First-principles data

When intermetallic Pd4Zn2InSn (P4/mmm) is calculated with GAM, the calculated energy gap is 0.00 eV.
We ran r²SCAN+D4 on In3GaSe3S (R3m) and found that its calculated energy gap is 0.91 eV.
We ran MN15 on GaInSSe (Cm) (-2.25% biaxial strain in the (001) plane) and found that its calculated energy gap is 3.40 eV.
We ran DFT (LDA) on CdAuCuSiTe4 (I-4) (remark: doubtful: the gap is so narrow that the bands may be crossed or inverted) and found that its calculated energy gap is 0.04 eV.
When intermetallic BaMgAu2Al2 (P-3m1) is calculated with DFT-r2SCAN, the calculated energy gap is 0.00 eV.
We ran DFT (LDA) on intermetallic Pd5PtAg2 (P2/m) and found that its calculated energy gap is 0.00 eV.
We ran WC on In2AgS3I (Cm) and found that its calculated energy gap is 0.65 eV.
We ran SOGGA11 on NiAg3In2 (P2/m) and found that its calculated energy gap is 0.00 eV.
When Rb2SF4Cl2 (I4/m) is calculated with HSE03, the calculated energy gap is 2.87 eV.
When intermetallic Hf2IrRh (Fm-3m) is calculated with DFT-HSE06, the calculated energy gap is 0.00 eV.
When TaIr2Ga (P4/mmm) is calculated with DFT-r2SCAN, the calculated energy gap is 0.00 eV.
When ordered MgS0.25Se0.75 (Pm-3m) (-1.5% uniaxial strain along [001], other dimensions held) is calculated with DFT-HSE06, the calculated energy gap is 2.80 eV.
We ran DFT-PBEsol on Zn4CdS4Se (R3m) and found that its calculated energy gap is 0.73 eV.
We ran BEEF-vdW on NbLa2AsO8 (I-4m2) (-1% biaxial strain in the (100) plane) and found that its calculated energy gap is 4.24 eV.
We ran TM on intermetallic Nb2MoPt (Fm-3m) and found that its calculated energy gap is 0.00 eV.
When KLuTe2 (R-3m) is calculated with DFT-HSE06, the calculated energy gap is 1.94 eV.